Calculations on barium gold silicide (BaAu2Si2) in I4/mmm, tetragonal with r²SCAN yield a spread of the superconducting gap over the Fermi surface in r2SCAN of 45 %, a coherence length without defects in r2SCAN of 376 nm, a London penetration depth without defects of 45 nm, a product of λ and the phonons' mean square energy in r2SCAN of 200 meV² and a logarithmic mean energy of the phonons that couple in r2SCAN of 10.3 meV.